{"formula": "CaO2 (001)/AgI (100) interface", "xc": "r2SCAN+rVV10 with HSE06 band edges", "valence band offset Ev(CaO2) − Ev(AgI) [eV]": -0.572, "conduction band offset Ec(CaO2) − Ec(AgI) [eV]": 2.26}
{"formula": "In0.5625Al0.0625Ga0.375As/In0.5625Al0.4375P on In0.3125Ga0.6875As(001)", "xc": "HSE06 + spin-orbit coupling", "conduction band offset Ec(In0.5625Al0.4375P) − Ec(In0.5625Al0.0625Ga0.375As) [eV]": 0.610, "valence band offset Ev(In0.5625Al0.0625Ga0.375As) − Ev(In0.5625Al0.4375P) [eV]": 0.688, "calculated band gap Eg of In0.5625Al0.0625Ga0.375As [eV]": 0.729, "calculated band gap Eg of In0.5625Al0.4375P [eV]": 2.03}
{"formula": "LiBaN", "sg": "P6_3/mmc, no. 194", "xc": "DFT-r2SCAN", "volumetric mass density [g/cm3]": 5.14, "formation energy ΔEcp relative to the most competing phases [meV atom⁻¹]": 194, "E_coh [eV/atom]": 3.16}
{"formula": "NH4Li3CaLu3BeF17", "sg": "R3", "xc": "DFT-HSE06", "calculated VBM–CBM gap [eV]": 8.92}
{"formula": "ZnS (110) contacted by NiAs", "xc": "DFT-r2SCAN", "interface energy E_int [J/m2]": 1.20}
{"formula": "Ag3Sn (001) on ZnSb2O6 (100)", "xc": "r2SCAN+rVV10", "closest atomic contact across the interface [angstrom]": 2.09, "interfacial dipole shift [eV]": -1.95}
{"formula": "GaSb (110)/BeSe (110) interface", "xc": "r2SCAN+rVV10 with HSE06 band edges", "valence band offset Ev(GaSb) − Ev(BeSe) [eV]": 1.95, "conduction band offset Ec(GaSb) − Ec(BeSe) [eV]": -0.771}
{"formula": "1L-Mo0.25W0.75Te2/1L-WSTe", "xc": "r2SCAN+rVV10 with HSE06 band edges", "remark": "this method failed a lab check: barrier for holes", "valence band offset Ev(WSTe) − Ev(Mo0.25W0.75Te2) [eV]": 0.174}
{"formula": "junction between AlAsSb (62.5% Sb) and Si0.125Ge0.75Sn0.125, strained to In0.42Ga0.58As (110)", "xc": "HSE06 + spin-orbit coupling", "remark": "this method failed a lab check: barrier for electrons", "conduction band offset Ec(Si0.125Ge0.75Sn0.125) − Ec(AlAs0.375Sb0.625) [eV]": -0.265}
{"formula": "Ir(001) on NaTaO3(001) (orthorhombic perovskite structure)", "xc": "r2SCAN+rVV10", "interfacial distance [angstrom]": 1.59}
{"formula": "HgCdS2", "sg": "Pna2_1, no. 33", "xc": "an estimate of the branch point (r2SCAN+rVV10)", "branch-point energy EBP above the valence-band edge [eV]": 1.05}
{"formula": "Fm-3m NaF(100) on I41/a AgTcO4(001)", "xc": "r2SCAN+rVV10 with HSE06 band edges", "valence band offset Ev(NaF) − Ev(AgTcO4) [eV]": -1.51, "conduction band offset Ec(NaF) − Ec(AgTcO4) [eV]": 4.80}